Calculations on the Al–H complex (Al$_{\mathrm{Zr}}$–H$_{\mathrm{i}}$) in ordered Hf$_{0.5}$Zr$_{0.5}$O$_{2}$ in Pc, No. 7 (N↑ − N↓ equivalent to 1 μB at q = -1 and 0 μB at q = -2, higher-lying local minimum at q = -1) with HISS (remark: one charge is never the lowest (negative U); the host also self-traps holes; such values missed their lab check) yield a luminescence band width at 0 K for capture of a hole by the defect with charge -2 of 0.56 eV.
Calculations on the reaction Si-C + HBr → Si-Br + H-C of one molecule with one Si-C bond in non-crystalline SiC hydrogenated to 42 at.% H (cell formula Si$_{40}$C$_{44}$H$_{60}$) (single typical site, bond length 1.88 Å, first shell of target Si: 4 C, of leaving C: 2 H and 2 Si, angles to the bond at C: 107°, 108°, 111°) with rev-vdW-DF2 on r²SCAN+rVV10 geometries (remark: not checked against measurements; the glass is a bond-switching model) yield a pre-reactive complex energy relative to the separated reactants (free molecule and empty glass) of -0.27 eV.
Calculations on a Hf atom (bonded to 6 O at 1.95 to 2.32 Å; 3.4 Å from the defect's centre; 1.4 Å into the monoclinic HfO2 from the interface) at an O vacancy with added 2 H (charge +4; 0.1 Å into the amorphous SiO2 from the interface) in a stack of monoclinic HfO2(001) on amorphous SiO2 with HSE06 ΔSCF (remark: atoms' shifts narrowly missed their lab check; one small model of the interface; the passivant doesn't stay bonded at the defect; the frozen core made Hf's shifts 21% too large in test molecules) yield an E$_{B}$(Hf 4f) − mean E$_{B}$(Hf 4f, interior of defect-free monoclinic HfO$_{2}$) of 1.94 eV.
With LC-ωPBE-D3(BJ)/SMD//B3LYP-D4, we obtain for the aqueous Si(OH)$_{2}$F-GeH$_{3}$ + F⁻ reaction (Si–Ge cleavage, SiGe cluster model) (1 M etchant, 3 more waters treated explicitly, associative channel) (remark: this method missed its lab check; ωB97M-V's barriers for Ge and SiGe are far above those from measured etch rates) an overall free-energy barrier ΔG‡ (25 °C, largest climb from the reactants or any earlier minimum) of 59.8 kJ/mol and a log10 of the Eyring rate constant per bond (s⁻¹) at 25 °C and 1 M etchant of 2.3.
With hybrid DFT (HSE06), we obtain for Nb on Zr's site next to Y on Zr's site in monoclinic ZrO2 in P21/c (in its lowest form at each charge) (remark: the supercell may bias an open shell's anisotropy; not checked against measurements) an algebraically smallest eigenvalue of P$_{ij}$, the elastic dipole tensor, in the -1 charge state with E$_{F}$ at the valence-band edge (positive if the crystal expands) of 2.1 eV, a middle eigenvalue of the elastic dipole tensor, charge state -1, E$_{F}$ at the valence band maximum (positive for lattice expansion) of 5.0 eV and a largest principal value of the elastic dipole tensor in charge state -1 with the Fermi level at the VBM (positive for lattice expansion) of 8.2 eV.
With r²SCAN with a full core hole, we obtain for an O atom (neighbours In at 2.07 Å (which has 5 O), In at 2.09 Å (6 O), In at 2.12 Å (6 O)) in amorphous InGaZnO_x (In/Ga/Zn molar ratio 1/2/1) (defect-free, melt-quenched sample 6, broadened by 1 eV, energy scale aligned to the experimental peak of ZnO) (remark: not checked against measurements; a learned potential made the glass) an absolute height of the 1st of 2 peaks in the oxygen K-edge absorption spectrum of 1.03 Mb and an O K-edge XAS intensity at the top of peak 2 of 2 (as a cross section) of 0.72 Mb.
With rev-vdW-DF2, we obtain for the band of the bend of OH bonded to Hf and Si (the lower in wavenumber of 2 such; one mode per cell) at the reacting site before the step Hf-O-H* + AlMe3 → Hf-O-AlMe2* + CH4 (earlier: HfCl4 binds at O-H and loses Cl as HCl, then H2O replaces the grafted group's Cl with OH, releasing HCl (three times)) on α-cristobalite SiO2(101) with 4.9 single silanols per nm² (1.6 nm² cell) (remark: not checked against measurements; less sure, as it couples to atoms that were held) an infrared intensity per cell for polarization perpendicular to the surface of 24 km/mol.
Calculations on an ordered monolayer of the carboxylic acid C13H26O2 (R-COOH → RCOO* + ½ H2, R = dodecyl) on bare (0001)-oriented titanium surface (molecular coverage 3.85 nm⁻², 2 per periodic cell) with rev-vdW-DF2 (remark: this kind of calculation missed its lab check; r2SCAN+rVV10's magnetism here may be an artefact; a carboxylate has bent over, and binds through its carbon too; without spin, though the layer may be magnetic) yield a monolayer thickness (top atom of the uncoated surface to top atom of the molecules, excluding H) of 12.5 angstrom.
With r²SCAN with half a core hole, we obtain for an O atom (neighbours Ga at 1.94 Å (which has 4 O), Zn at 2.00 Å (5 O), Zn at 2.03 Å (4 O), In at 2.17 Å (5 O); 2.52 Å from the defect) at an O vacancy (charge +2; the missing O was bonded to 1 In, 1 Ga and 2 Zn; nearest metals Ga at 2.2 Å, Zn at 2.2 Å, Zn at 2.3 Å, In at 2.5 Å and Zn at 2.9 Å) in amorphous InGaZnO_x (In/Ga/Zn molar ratio 1/3/6) (1 eV line broadening, absolute energy scale set by the measured peak of ZnO) (remark: such values missed their lab check; a learned potential made the glass) an O K-edge absorption onset at a cross section of 0.25 Mb of 532.22 eV, an O K-edge absorption centroid position in the 528–548 eV window of 538.76 eV, a 1st peak energy in O K-XANES (of 2 peaks) of 537.5 eV and an energy of the 2nd of 2 maxima in the oxygen K-edge X-ray absorption spectrum of 543.0 eV.
Calculations on inward diffusion of H on ferromagnetic Ni (111) (H_ads → H_sub for the weakest-bound of 5 adatoms per cell (10.5 atoms nm⁻²), minimum-energy sites, subsurface site taken within the first 2.15 Å, coadsorbates staying on the surface) with BEEF-vdW on rescaled rev-vdW-DF2 geometries (remark: not checked against measurements) yield an effective barrier for the overall process, ZPE not included of 0.78 eV.
With LAK on r²SCAN geometries, we obtain for an O atom (bonded to 2 Ga and 1 Zn; 3.95 Å from the defect) at an O vacancy (charge +2; the missing O was bonded to 2 Ga and 1 Zn; nearest metals Zn at 1.9 Å, Ga at 2.5 Å, Ga at 2.8 Å, Ga at 2.8 Å and Ga at 3.2 Å) in amorphous oxide of Ga and Zn in the atomic ratio 2:1 (remark: such values missed their lab check; a learned potential made the glass) a ¹⁷O QCC (C_Q) of 4.44 MHz.
Calculations on an antiparallel bilayer of Bi2Se3 sliding from AbCaB CbAcB to AbCaB AcBaC stacking (atomic planes listed from the bottom, A/B/C for anions and a/b/c for cations) with rev-vdW-DF2 (remark: not checked against measurements; sensitive to the choice of valence shells) yield a line energy of a shear domain wall in the Frenkel-Kontorova model of 0.870 eV/nm, a tensile DW energy (FK model) of 1.434 eV/nm and a tensile DW width (FK model) of 5.46 nm.
Calculations on the reaction SiH3CH3* → CH3* + SiH3* on Si-terminated NbSi2(10-12) precovered with 7.8 CH3 per nm² (surface cell area 1.53 nm²) with rev-vdW-DF2 (remark: this method missed its lab check on clean surfaces' barriers; the surface itself rearranges; the barrier may be far too high, as the path may not begin at the reactant's lowest pose; the layer rearranges into a higher form than its reference, and a lower one may exist; may include a further rebuilding of the surface; only an estimate, as no saddle converged) yield a forward activation barrier from the adsorbed reactant of 1.45 eV.
Calculations on CaAg2 in Imma (averaged over orientations, single crystal with fully diffuse surfaces) with r²SCAN + a Boltzmann size-effect model (remark: not checked against measurements; its bulk resistivity comes from a calculation that missed its lab check) yield a resistivity of a 5 nm wide square wire at 295 K of 39.7 micro-ohm cm, a resistivity of a 10 nm wide square wire at 295 K of 23.8 micro-ohm cm, a resistivity of a 20 nm wide square wire at 295 K of 15.7 micro-ohm cm and a resistivity of a 50 nm wide square wire at 295 K of 10.8 micro-ohm cm.
Calculations on O-site C with added H close to the a-Al$_{2}$O$_{3}$/a-InGaZn$_{4}$O$_{7}$ interface (at a depth of 1.9 Å in amorphous InGaZn$_{4}$O$_{7}$ from interface 1) with hybrid DFT (HSE06) (remark: one site in one model; a metastable level; the glass itself may hold the carrier; the passivant doesn't stay bonded at the defect; includes a wider rearrangement of the stack; this method missed its lab check) yield a (+1/0) charge transition level above the a-InGaZn$_{4}$O$_{7}$ VBM of 1.72 eV.
Calculations on Ag replacing Zn in Ga1 In1 O4 Zn1 in R3m, No. 160 (ordered approximant, 1e20 defects/cc, each with charge +1, excl. free-carrier scattering, directional avg.) with PBEsol (partly with r²SCAN force constants) + T-matrix and Boltzmann transport (remark: the same calculation in r2SCAN missed its lab check on dopants that give free carriers; the real, disordered material conducts heat much less well) yield a lattice thermal conductivity at 300 K with defect scattering from the mass difference only of 21.2 W m⁻¹ K⁻¹.